DFT results

mBEEF predicts that Ta2NiPtSi2 [P-4m2] (remark: doubtful: the cell and its end members may not have kept one structure) has an energy of mixing from TaPtSi and TaNiSi in the F-43m structure of -15.92 meV/atom.